Simulation summary

[ωB97M-V//ωB97X-D3(BJ)] the gas-phase dissociative ionization e⁻ + Si(OH)(OEt)3 → Si(OH)(OEt)2⁺ + OEt + 2 e⁻ (remark: not checked against measurements; a structure keeps a stray imaginary mode): thermodynamic energy threshold E_thr at 0 K = 11.28 eV
[PBE0-D3(BJ)//ωB97X-D3(BJ)] the gas-phase dissociative ionization e⁻ + CF3I → CF2I + F⁺ + 2 e⁻: thermodynamic energy threshold E_thr at 0 K = 22.41 eV
[CCSD(T)//ωB97X-D3(BJ)] F-loss channel forming C₂H₅⁻ in DEA to gaseous C₂H₅F, parent molecule: fluoroethane (remark: not checked against measurements): thermodynamic energy threshold E_thr at 0 K = 5.02 eV
[r²SCAN-D4//ωB97X-D3(BJ)] gas-phase dissociative electron attachment e⁻ + Cu(hfac)(vtms) → Cu(hfac)⁻ + SiMe3(vinyl), hfac: hexafluoroacetylacetonato, vtms: vinyltrimethylsilane (remark: not checked against measurements): thermodynamic energy threshold E_thr at 0 K = 0.53 eV
[ωB97M-V//ωB97X-D3(BJ)] formation of the Mo(OH)⁺/Cl⁻ ion pair in electron collisions with free MoCl(OH) molecules (remark: not checked against measurements): thermodynamic energy threshold E_thr at 0 K = 8.07 eV
[r²SCAN-D4//ωB97X-D3(BJ)] electron ionization of gaseous SiH₂(NH₂) with neutral loss of SiH₂ to leave NH₂⁺ and 2 free electrons (remark: not checked against measurements): thermodynamic energy threshold E_thr at 0 K = 14.72 eV
[CCSD(T)//ωB97X-D3(BJ)] gas-phase ion-pair formation e⁻ + GeMe(NH2) → GeMe⁺ + NH2⁻ + e⁻ (remark: not checked against measurements): thermodynamic energy threshold E_thr at 0 K = 10.09 eV
[PBE0-D3(BJ)//ωB97X-D3(BJ)] reaction InHF(g) + e⁻ → InF(g) + H⁻(g) (remark: not checked against measurements): thermodynamic energy threshold E_thr at 0 K = 0.12 eV
[r²SCAN-D4//ωB97X-D3(BJ)] gas-phase dissociative ionization e⁻ + Rh(acac)(C2H4) → Rh(C2H4)⁺ + acac + 2 e⁻, acac: acetylacetonato (remark: not checked against measurements): thermodynamic energy threshold E_thr at 0 K = 10.79 eV
[ωB97M-V//ωB97X-D3(BJ)] formation of the SO₂Cl⁺/Cl⁻ ion pair in electron collisions with free SO₂Cl₂ molecules (remark: not checked against measurements): thermodynamic energy threshold E_thr at 0 K = 8.88 eV
[r²SCAN-D4//ωB97X-D3(BJ)] gas-phase dissociative electron attachment e⁻ + SnMe2(OH) → SnMe(OH)⁻ + CH3 (remark: not checked against measurements): thermodynamic energy threshold E_thr at 0 K = 0.49 eV
[ωB97M-V//ωB97X-D3(BJ)] the gas-phase ion-pair formation e⁻ + InHMe2 → InHMe⁺ + CH3⁻ + e⁻ (remark: not checked against measurements): thermodynamic energy threshold E_thr at 0 K = 8.91 eV
[B2GP-PLYP-D3(BJ)//ωB97X-D3(BJ)] the gas-phase dissociative electron attachment e⁻ + triaz → (CH3)2CHNN⁻ (as loosely held pieces) + NiPr, parent molecule: the neutral radical of the 1,3-diisopropyltriazenido ligand (remark: not checked against measurements): thermodynamic energy threshold E_thr at 0 K = 0.83 eV
[ωB97M-V//ωB97X-D3(BJ)] appearance of H⁺ from gaseous C₂H₃ under electron impact (co-products: C₂H₂ + 2 e⁻), parent molecule: vinyl radical (remark: not checked against measurements): thermodynamic energy threshold E_thr at 0 K = 14.98 eV
[r²SCAN-D4//ωB97X-D3(BJ)] the gas-phase dissociative electron attachment e⁻ + PF3 → PF2⁻ + F (remark: not checked against measurements): thermodynamic energy threshold E_thr at 0 K = 4.93 eV
[r²SCAN-D4//ωB97X-D3(BJ)] reaction TiF₄(C₂H₄)(g) + e⁻ → TiF₃(C₂H₄)(g) + F⁻(g) (remark: not checked against measurements): thermodynamic energy threshold E_thr at 0 K = 2.06 eV
[PBE0-D3(BJ)//ωB97X-D3(BJ)] the gas-phase ion-pair formation e⁻ + TiH(NHMe)3 → Ti(NHMe)3⁺ + H⁻ + e⁻ (remark: not checked against measurements): thermodynamic energy threshold E_thr at 0 K = 7.83 eV
[PBE0-D3(BJ)//ωB97X-D3(BJ)] the gas-phase dissociative electron attachment e⁻ + CH3CHFCH3 → CH3CHF⁻ + CH3, parent molecule: 2-fluoropropane (remark: not checked against measurements): thermodynamic energy threshold E_thr at 0 K = 3.87 eV
[r²SCAN-D4//ωB97X-D3(BJ)] gas-phase dissociative electron attachment e⁻ + SnMe3I → SnMe2I⁻ + CH3 (remark: not checked against measurements): thermodynamic energy threshold E_thr at 0 K = 0.24 eV
[CCSD(T)//ωB97X-D3(BJ)] gas-phase ion-pair formation e⁻ + BMe2(OSiH3) → BMe2⁺ + SiH3O⁻ + e⁻ (remark: not checked against measurements): thermodynamic energy threshold E_thr at 0 K = 9.29 eV
[CCSD(T)//ωB97X-D3(BJ)] gas-phase dissociative electron attachment e⁻ + ReO2(NMe2) → ReO2 + NMe2⁻ (remark: not checked against measurements; some of this molecule's thresholds have a large triples correction): thermodynamic energy threshold E_thr at 0 K = 4.03 eV
[ωB97M-V//ωB97X-D3(BJ)] production of NCO⁻ plus Se(NCO) by dissociative attachment of a free electron to vapor-phase Se(NCO)₂ (remark: not checked against measurements): thermodynamic energy threshold E_thr at 0 K = -1.04 eV
[CCSD(T)//ωB97X-D3(BJ)] gas-phase dissociative ionization e⁻ + Sn(OH)(OiPr) → Sn(OiPr)⁺ + OH + 2 e⁻ (remark: not checked against measurements): thermodynamic energy threshold E_thr at 0 K = 10.44 eV
[CCSD(T)//ωB97X-D3(BJ)] production of CF₃⁻ plus CF₃O by dissociative attachment of a free electron to vapor-phase CF₃OCF₃, parent molecule: bis(trifluoromethyl) ether (remark: not checked against measurements): thermodynamic energy threshold E_thr at 0 K = 2.82 eV